Compound & Case & Theory & Remark & Result \\
\hline
SiO$_2$ (amorphous) & reaction Si-O + H2S → Si-SH + H-O of one molecule with one Si-O bond, at one 1.63 Å bond picked for a low transition state, with the attacked Si bonded to 4 O, and the leaving O to 2 Si at an angle of 117° to the bond & r2SCAN on r2SCAN+rVV10 geometries & barely checked against measurements; a learned potential made the glass; probably about 0.2 eV too low, to judge by coupled cluster on molecules & transition-state energy (relative to the free gas and the empty glass) 1.44 eV; activation barrier (from the molecule's lowest state beside the bond) 1.37 eV \\
OH-terminated amorphous HfO$_2$ (6.7 OH nm⁻²) & reaction O-[C4H12NSi]* + HfCp2Cl2 → O-Hf(C5H5)2Cl* + [C4H12NSi]Cl (HfCp2Cl2 = dichlorobis(cyclopentadienyl)hafnium) at a full inhibitor layer of bis(dimethylamino)dimethylsilane (bound by SiMe2(NMe2)2 + H* → SiC4H12N* + C2H7N; 1.7 per nm²), 1.19 nm² cell & optB88-vdW//r2SCAN+rVV10 & not checked against measurements; from a constrained structure, not a true saddle; one patch of a glass that a learned potential made & transition-state energy (relative to the separated reactants) 2.78 eV; activation barrier (from the adsorbed state) 3.67 eV \\
(0001) surface of β-Si$_3$N$_4$ with 6.0 OH and 6.0 NH groups per square nanometre & reaction Ru(tmm)(CO)3 → Ru(tmm)(CO)2* + CO (Ru(tmm)(CO)3 = tricarbonyl(trimethylenemethane)ruthenium) at a full inhibitor layer of bis(dimethylamino)dimethylsilane (bound by SiMe2(NMe2)2 + H* → SiC4H12N* + C2H7N; 2.0 per nm²), 1.50 nm² cell & r2SCAN+rVV10 & not checked against measurements; from a constrained structure, not a true saddle; the slab has a lower form & transition-state energy (relative to the separated reactants) 3.19 eV; activation barrier (from the adsorbed state) 3.56 eV; shift of the transition-state energy by the inhibitor (inhibited less uninhibited surface, each at its best site) 2.05 eV \\
clean Mo(110) surface & reaction Hf(NMe2)4 → Hf(NMe2)3* + NMe2* (Hf(NMe2)4 = tetrakis(dimethylamido)hafnium) at a full inhibitor layer of acetic acid (bound by AcOH → C2H3O* + O* + ½ H2; 3.9 per nm²), 1.54 nm² cell & r2SCAN+rVV10 & not checked against measurements; an unconfirmed saddle & transition-state energy (relative to the separated reactants) -0.34 eV; activation barrier (from the adsorbed state) 0.60 eV; shift of the transition-state energy by the inhibitor (inhibited less uninhibited surface, each at its best site) 2.86 eV \\
clean W(110) surface & reaction [C4H11O3Si]* + Mo(CO)6 → [C4H11O3Si]Mo(CO)5* + CO at a full inhibitor layer of butyltrihydroxysilane (bound by Si(nBu)(OH)3 → SiC4H11O3* + ½ H2; 5.4 per nm²), 1.48 nm² cell & r2SCAN+rVV10 & not checked against measurements; from a constrained structure, not a true saddle & transition-state energy (relative to the separated reactants) 4.03 eV; activation barrier (from the adsorbed state) 4.45 eV \\
OH-terminated amorphous Al$_2$O$_3$ (7.2 OH nm⁻²) & reaction O-H* + Mo(MeCp)(CO)2(NO) → O-Mo(CO)2(NO)* + MeCpH (Mo(MeCp)(CO)2(NO) = dicarbonyl(methylcyclopentadienyl)(nitrosyl)molybdenum) at a full inhibitor layer of aniline (bound by aniline + OH* → C6H6N* + H2O; 4.5 per nm²), 1.11 nm² cell & HSE06-D3(BJ)//r2SCAN+rVV10 & not checked against measurements; from a constrained structure, not a true saddle; one patch of a glass that a learned potential made; the slab has a lower form & transition-state energy (relative to the separated reactants) 7.16 eV; activation barrier (from the adsorbed state) 7.80 eV; shift of the transition-state energy by the inhibitor (inhibited less uninhibited surface, each at its best site) 6.95 eV \\
clean Ru(0001) surface & reaction Hf(OtBu)4 → C16H35HfO4* + H* (by C-H scission; Hf(OtBu)4 = tetrakis(tert-butoxo)hafnium) at a full inhibitor layer of 3-hexyne (bound by hexyne → C6H9* + ½ H2; 3.2 per nm²), 1.57 nm² cell & r2SCAN+rVV10 & not checked against measurements; an unconfirmed saddle; the inhibitors move aside, over an unknown barrier & transition-state energy (relative to the separated reactants) 1.42 eV; activation barrier (from the adsorbed state) 2.44 eV; shift of the transition-state energy by the inhibitor (inhibited less uninhibited surface, each at its best site) 3.74 eV \\
bare Cu(111) & reaction Hf(NMe2)4 → C8H23HfN4* + H* (by C-H scission; Hf(NMe2)4 = tetrakis(dimethylamido)hafnium) at a full inhibitor layer of butylphosphonic acid (bound by BuPO3H2 → PC4H10O3* + ½ H2; 5.4 per nm²), less one molecule per cell,, 1.48 nm² cell & optB88-vdW//r2SCAN+rVV10 & not checked against measurements; a surface atom is drawn up, over an unknown barrier; from a constrained structure, not a true saddle; the inhibitors move aside, over an unknown barrier; the reference layer relaxed to a lower form & transition-state energy (relative to the separated reactants) 2.08 eV; activation barrier (from the adsorbed state) 2.82 eV \\
FSG (SiOF) with 7 at.% F (modeled as Si$_{36}$F$_8$O$_{68}$) & reaction Si-O + H2O → Si-OH + H-O of one molecule with one Si-O bond, at one 1.62 Å bond picked for a low transition state, with the attacked Si bonded to 1 F and 3 O, and the leaving O to 2 Si at an angle of 135° to the bond & r2SCAN on r2SCAN+rVV10 geometries & barely checked against measurements; the glass is a bond-switching model; probably about 0.2 eV too low, to judge by coupled cluster on molecules & transition-state energy (relative to the free gas and the empty glass) 0.79 eV; activation barrier (from the molecule's lowest state beside the bond) 1.03 eV \\
bare TiN(100) slab & reaction [C2H6N]* + Ru(dmbd)(CO)3 → [C2H6N]Ru(dmbd)(CO)2* + CO (Ru(dmbd)(CO)3 = tricarbonyl(2,3-dimethylbutadiene)ruthenium) at a full inhibitor layer of bis(dimethylamino)dimethylsilane (bound by SiMe2(NMe2)2 → SiC4H12N* + C2H6N*; 1.1 per nm²), less one molecule per cell,, 1.78 nm² cell & rev-vdW-DF2//r2SCAN+rVV10 & not checked against measurements; a lower path may exist; from a constrained structure, not a true saddle & transition-state energy (relative to the separated reactants) 1.68 eV; activation barrier (from the adsorbed state) 2.86 eV \\
C$_{96}$H$_{54}$ model of a-C:H at 36 at% H & reaction C=C + H2O → C(OH)-CH of one molecule with one C=C bond, at one 1.37 Å bond picked for a low product, with the attacked C bonded to 1 H and 2 C, and the double bond's other C to 3 C at angles of 108° and 127° to the bond & PBE0-D3(BJ) on r2SCAN+rVV10 geometries & barely checked against measurements; the glass is a bond-switching model; probably about 0.2 eV too low, to judge by coupled cluster on molecules & transition-state energy (relative to the free gas and the empty glass) 2.39 eV; activation barrier (from the molecule's lowest state beside the bond) 2.71 eV \\
Si(100)-2×1 fully covered by H–Si–Si–OH dimers with the same orientation along the row & reaction Si-H* + Ru(EtCp)2 → Si-Ru(EtCp)* + EtCpH (Ru(EtCp)2 = bis(ethylcyclopentadienyl)ruthenium) at a full inhibitor layer of (dimethylamino)trimethylsilane (bound by SiMe3(NMe2) + H* → SiC3H9* + C2H7N; 3.4 per nm²), 1.18 nm² cell & r2SCAN+rVV10 & not checked against measurements; from a constrained structure, not a true saddle & transition-state energy (relative to the separated reactants) 7.13 eV \\
Cu native-oxide surrogate, Cu$_2$O(100) with 5.6 bridging OH per square nanometer & reaction O-H* + AlMe2(OiPr) → O-AlMe2* + iPrOH (AlMe2(OiPr) = isopropoxodimethylaluminium), 1.43 nm² cell & rev-vdW-DF2//r2SCAN+rVV10 & r2SCAN+rVV10 missed its lab check on barriers & transition-state energy (relative to the separated reactants) -1.00 eV \\